## amorphous In-Ga-Zn oxide (In:Ga:Zn = 2:1:2), O atom (bonded to 1 In, 1 Ga and 2 Zn; 2.79 Å from the defect) at an O vacancy holding one H (charge +1; as H on metal; the missing O was bonded to 1 In, 1 Ga and 1 Zn; nearest metals Ga at 1.8 Å, Zn at 1.9 Å, In at 2.2 Å, In at 3.5 Å and Ga at 3.5 Å)
r²SCAN results
remark: not checked against measurements; a learned potential made the glass; without the cell's charged background, about 0.2 eV higher per unit of positive charge; with the core hole its sign may differ
initial-state O 1s core-level binding energy shift relative to the O average in the defect-free film: 0.16 eV
initial-state ΔBE(O 1s) vs. the same atom without the defect: 0.11 eV